- In2ZnGeN4 (space group I-4): PET-OMAD-S (machine-learned potential) lowest optical phonon frequency at Γ (imaginary shown as negative) 123.7 cm-1